First-principles data

According to r2SCAN, a sheet of BiSbTe2Se has a theoretical VBM–CBM gap of 1.0 eV.

According to PBE, VNb2TaN4 (space group R3m, No. 160) has a theoretical VBM–CBM gap of 0.0 eV.

According to PBE, Sn2HfBa3S9 (space group Cmmm, No. 65) (constrained to the Pb3HfSn2S9 lattice) has a theoretical VBM–CBM gap of 0.0 eV.

According to PBE0, berthierite (FeSb2S4) (space group Pnma, No. 62) (biaxially strained by -2.4% in the (001) plane) has a theoretical VBM–CBM gap of 2.2 eV.